First-principles data

When an In atom (with a share of the trapped electrons; neighbours O at 2.05, 2.16 and 2.30 Å; nearest metal In at 2.76 Å; 2.13 Å from the defect) at an O vacancy (charge 0; the missing O was bonded to 2 In and 2 Zn; nearest metals In at 2.1 Å, In at 2.1 Å, Zn at 2.5 Å, Zn at 2.6 Å and Ga at 3.7 Å) in amorphous InGaZnO4 of low density (5.24 g/cm³) is calculated with r2SCAN ΔSCF (remark: not checked against measurements; a learned potential made the glass; includes a lasting rearrangement of the glass), the In 3d core-level binding energy shift relative to the In average in the defect-free film is 0.43 eV.